We ran r2SCAN+rVV10 on Ba5P4 (Cmce) and found that its G-modulus is 19.7 GPa, its E-modulus is 50.5 GPa, its Poisson's ratio is 0.28, its crystal density is 4.63 g/cc, its bulk modulus is 38.8 GPa and its A^U is 0.59.

We ran r²SCAN on ZrPtGe (Pnma) and found that its G-modulus is 88.5 GPa, its E-modulus is 229 GPa, its Poisson's ratio is 0.29, its crystal density is 11.6 g/cc, its bulk modulus is 182 GPa and its A^U is 0.09.